Compound, Symmetry, System, experimental value, Functional, Remark, Result
lead aluminum hafnium oxide (PbAl2HfO6), Imm2, -, -, DFT (PBE), -, hole mass (harmonic mean over directions) 1.302 m_e
rutile SnO2, P42/mnm, -, -, LAK, -, hole mass (harmonic mean over directions) 1.461 m_e
scandium gallium aluminum nitride (Sc2GaAl3N6), Cm, +2% uniaxial strain along [001], -, DFT-LDA, doubtful, hole mass (harmonic mean over directions) 4.136 m_e
potassium tantalum niobium oxide (K3TaNb2O9), Cmmm, "+1% uniaxial strain along [010], other dimensions held", -, DFT (PBEsol), doubtful, hole mass (harmonic mean over directions) 1.466 m_e
Ge2 O8 Si1 Sn1, Immm, "-2.4% biaxial strain in the (010) plane, other dimensions held", -, DFT (PBEsol), -, "hole mass (harmonic mean over directions) 1.271 m_e; mean in-plane stress, positive in tension -17.58 GPa"
hafnium zirconium oxide (Hf3ZrO8), P-42m, "-2.25% biaxial strain in the (001) plane, other dimensions held", -, r2SCAN meta-GGA, -, "hole mass (harmonic mean over directions) 1.190 m_e; mean in-plane stress, positive in tension -15.65 GPa"
cesium hafnium tin chloride (Cs4HfSnCl12), R-3m, -, -, DFT-LDA, doubtful, hole mass (harmonic mean over directions) 1.335 m_e
strontium hafnium titanium oxide (Sr2HfTiO6), P4/mmm, "+2% uniaxial strain along [100], other dimensions held", -, DFT (PBEsol), -, "hole mass (harmonic mean over directions) 1.256 m_e; energy relative to the unstrained cell 4.657 meV/atom; uniaxial stress, positive in tension 6.103 GPa"
potassium bismuth hafnium oxide (KBiHf2O6), P4/mmm, -, -, DFT (PBE), doubtful, hole mass (harmonic mean over directions) 1.742 m_e
scandium indium nitride (ScInN2), P4/mmm, -, -, DFT (PBEsol), doubtful, hole mass (harmonic mean over directions) 0.521 m_e
molybdenum tungsten sulfide (Mo3WS8), Imm2, +1% uniaxial strain along [100], -, r2SCAN meta-GGA, -, hole mass (harmonic mean over directions) 0.651 m_e
Al2 Ga1 In3 Se4 Te2, -, "2D slab, +1.5% uniaxial strain along a shortest lattice vector", -, DFT (PBEsol), -, "hole mass (harmonic mean over directions) 0.293 m_e; energy relative to the unstrained cell 1.226 meV/atom; uniaxial stress, positive in tension 0.792 N/m"
Ga4Al2P5As, Pmm2, -0.5% uniaxial strain along [010], -, DFT (PBEsol), -, "hole mass (harmonic mean over directions) 0.232 m_e; energy relative to the unstrained cell 0.209 meV/atom; uniaxial stress, positive in tension -0.652 GPa"
indium germanate (In2Ge2O7), Fd-3m, at 4 GPa, -, r²SCAN+D3(BJ), doubtful, hole mass (harmonic mean over directions) 1.859 m_e
zirconium tin nitride (Zr3Sn3N8), R3, -, -, BLYP, doubtful, hole mass (harmonic mean over directions) 2.497 m_e
InAlN2, Pna21, -1% uniaxial strain along [010], -, DFT-LDA, -, hole mass (harmonic mean over directions) 0.664 m_e
Sn4S7Se, R3m, -, -, PBE+D3, doubtful, hole mass (harmonic mean over directions) 1.095 m_e
ScTaO4, Pc, at 3 GPa, -, DFT (PBEsol), doubtful, hole mass (harmonic mean over directions) 4.645 m_e
rock-salt ZnO, Fm-3m, "+1.6% biaxial strain in the (001) plane, other dimensions held", unstrained ZnO (P63mc): hole mass = 0.59 m_e (overall value), DFT (PBEsol), -, "hole mass (harmonic mean over directions) 0.762 m_e; energy relative to the unstrained cell 5.600 meV/atom; mean in-plane stress, positive in tension 5.857 GPa"
lanthanum lead zirconium oxide (La2PbZrO6), R32, -, -, DFT (PBE), -, hole mass (harmonic mean over directions) 2.011 m_e
indium gallium arsenide (InGa2As3), Imm2, at 2 GPa, -, DFT (PBEsol), doubtful: the gap is so narrow that the bands may be inverted, hole mass (harmonic mean over directions) 0.043 m_e
lead hexafluorosilicate (PbSiF6), R-3, +0.5% biaxial strain in the (10-10) plane, -, DFT (PBEsol), doubtful, hole mass (harmonic mean over directions) 4.393 m_e
lead hafnium titanium sulfide (Pb2HfTiS6), Pmm2, at 4 GPa, -, DFT (PBEsol), -, hole mass (harmonic mean over directions) 0.614 m_e
I2 S1 Sb2 Se1, Pmn21, "-3% biaxial strain in the (001) plane, other dimensions held", -, PBEsol+D3(BJ), -, hole mass (harmonic mean over directions) 0.852 m_e